Al2InNP2 in I-4m2, #119
functional: PBEsol
electron effective mass m*: 0.08 m0

CMgN2 in R-3m, #166, (0001) plane strained biaxially by +2.4%
functional: PBEsol
electron effective mass m*: 0.95 m0

CsPS4Zn in I-4, #82
functional: PBEsol
electron effective mass m*: 1.38 m0

Al2InSb3 in I-4m2, #119
functional: PBE
electron effective mass m*: 0.04 m0